{"formula": "O-site N dopant in a-InGaZnO4", "xc": "HSE06 hybrid DFT", "remark": "a learned potential made the glass; not checked against measurements, and a related check on crystals missed; a single hole may be bound too weakly", "σ of ε(+1/0) over sites [eV]": 0.38, "σ of ε(0/-1) over sites [eV]": 0.32, "width (standard deviation) of the distribution over sites of VBM-referenced (+1/0) transition levels [eV]": 0.40, "width (standard deviation) of the distribution over sites of VBM-referenced (0/-1) transition levels [eV]": 0.32}
{"formula": "gas-phase DEA reaction SeHBr + e⁻ → SeH⁻ + Br", "xc": "B2GP-PLYP-D3(BJ)//ωB97X-D3(BJ)", "remark": "not checked against measurements", "thermochemical threshold Eth(0 K) [eV]": -0.04}
{"formula": "6.25% Ce-substituted polar orthorhombic HfO2 (Pca21) with layer-by-layer dopant filling of adjacent cation planes normal to b", "case": "homogeneous switching via polar/spacer layer exchange, stress-free Hf30Ce2O64 cell", "xc": "r2SCAN meta-GGA", "remark": "not checked against measurements", "energy of the polarization-reversed state with respect to the starting state, for a fixed dopant arrangement [meV per formula unit]": -0.1, "Psp (half the switching charge along c) [μC/cm²]": 49.9}
{"formula": "single Se atom on a freestanding h-BN monolayer with one N vacancy", "case": "the relaxed defect's two sides differ, and one is called the upper, where it lands from above", "xc": "r²SCAN+rVV10", "height above the sheet's mid-plane [Å]": 1.59, "Bader charge q on the Se atom [e]": -0.93, "magnetic moment in the PAW sphere of Se [μB]": 0.07, "shortest distance between the guest Se and the B atoms of the sheet [Å]": 2.06, "max. atomic displacement (sheet) [Å]": 0.86, "M_tot (spin) [Bohr magnetons]": 1}
{"formula": "diffusion of the Ru self-interstitial along the Σ9 (221)[1-10] symmetric tilt grain boundary in CsCl-type RuAl", "xc": "RPBE", "remark": "not checked against measurements; may depend on the cell's width", "activation energy for migration along [11-4] [eV]": 2.63, "migration barrier along the easiest direction, referenced to bulk [eV]": 0.23, "migration barrier in the easiest direction minus the bulk's, plus the segregation energy [eV]": -3.66}
{"formula": "bare Ru(0001)", "case": "reaction [C5H14NSi]* + CoCp(CO)2 → C5H5* + [C5H14NSi]Co(CO)2* (CoCp(CO)2 = dicarbonyl(cyclopentadienyl)cobalt) at a full inhibitor layer of (dimethylamino)trimethylsilane (bound by SiMe3(NMe2) → SiC5H14N* + ½ H2; 1.9 per nm²), 1.57 nm² cell, gas at 10 Pa", "xc": "transition-state theory on optB88-vdW//r²SCAN+rVV10", "remark": "not checked against measurements; from a constrained structure, not a true saddle; with estimated vibrations", "log10 of the net rate per site in s⁻¹ at 150 °C, for this reaction in the absence of competing ones": -23.8, "log10 of the net rate per site in s⁻¹ at 250 °C, for this reaction in the absence of competing ones": -19.7, "log10 of the net rate per site in s⁻¹ at 350 °C, for this reaction in the absence of competing ones": -18.3}
{"formula": "gas-phase dissociation InBr3(PMe3) → InBr2(PMe3) + Br", "xc": "PBE0-D3(BJ)//ωB97X-D3(BJ)", "remark": "not checked against measurements", "BDE(0 K) [eV]": 3.49}
{"formula": "amorphous Si2N2O with 1.7 NH2, 3.4 OH and 3.4 NH per nm²", "case": "reaction N-H* + Si3H8 → N-SiH2(SiH3)* + SiH4, 1.18 nm² cell", "xc": "ωB97M-V//r²SCAN+rVV10", "remark": "r2SCAN+rVV10 missed its lab check on barriers; its edge-sharing tetrahedra may be unusually reactive; one patch of a glass that a learned potential made; the slab has a lower form", "activation barrier relative to the adsorbed state [eV]": 1.78, "transition-state energy relative to the separated reactants [eV]": 1.09}
{"formula": "a-Al2O3 (7.2 OH/nm²)", "case": "reaction O-[C3H9Si]* + MoO2Cl2 → O-MoOCl2(O[C3H9Si])* at a full inhibitor layer of (dimethylamino)trimethylsilane (bound by SiMe3(NMe2) + H* → SiC3H9* + C2H7N; 2.7 per nm²), less one molecule per cell,, surface cell area 1.11 nm²", "xc": "ωB97M-V//r²SCAN+rVV10", "remark": "not checked against measurements; from a constrained structure, not a true saddle; one patch of a glass that a learned potential made; the slab has a lower form", "transition-state energy relative to the separated reactants [eV]": 0.22, "activation barrier relative to the adsorbed state [eV]": 1.65}
{"formula": "electron-impact cracking of GeH3Br gas to GeH3⁺ + Br + 2e⁻", "xc": "CCSD(T)//ωB97X-D3(BJ)", "remark": "not checked against measurements", "thermochemical threshold Eth(0 K) [eV]": 11.44}
{"formula": "the reaction Al(CH3)3Cl* → Al(CH3)2Cl* + CH3* on Al/Rh-terminated RhAl(110)", "xc": "harmonic transition-state theory on r²SCAN+rVV10//rev-vdW-DF2", "remark": "the same calculation in rev-vdW-DF2 missed its lab check on barriers; a pose with a barely broken bond is lower", "log10 of the forward rate constant in s⁻¹ at 200 °C": 10.4, "log10 of the forward rate constant in s⁻¹ at 300 °C": 10.8, "log10 of the forward rate constant in s⁻¹ at 400 °C": 11.0}
{"formula": "the gas-phase dissociative electron attachment e⁻ + WCl4 → WCl3 + Cl⁻", "xc": "B2GP-PLYP-D3(BJ)//ωB97X-D3(BJ)", "remark": "not checked against measurements", "thermochemical threshold Eth(0 K) [eV]": 0.40}